{"formula": "TiPt₃Si₄", "sg": "Pm", "case": "Zn_Si defect (site 2 of 4), 1 in 16", "xc": "r²SCAN", "unit-cell edge length a [angstrom]": 5.567, "lattice parameter b [angstrom]": 3.568, "lattice parameter c [angstrom]": 6.178, "average distance from the dopant site to its 8 nearest neighbors [angstrom]": 2.666, "change in average atomic volume [%]": 0.345}